{"formula": "O6Si2Ti", "sg": "C2/c, monoclinic", "xc": "DFT-r2SCAN", "magnetic moment [μB/atom]": 0.00}
{"formula": "Li2O5SiV", "sg": "P4/nmm, tetragonal", "xc": "r2SCAN+U", "formation energy [eV/atom]": -2.72}
{"formula": "PrRbTe4", "sg": "P4/nbm, tetragonal", "xc": "DFT-r2SCAN", "shear modulus [GPa]": 16, "Young's modulus [GPa]": 40}
{"formula": "AlPtSc", "sg": "Pnma, orthorhombic", "case": "(112) slab", "xc": "DFT-r2SCAN", "surface energy [J/m2]": 1.66}